Calculated properties

Within r²SCAN, the Σ3 (55-7)/(-1-13)[1-10] asymmetric tilt grain boundary in fcc Ir is found to have a shortest Ir-Ir distance of 2.43 Å.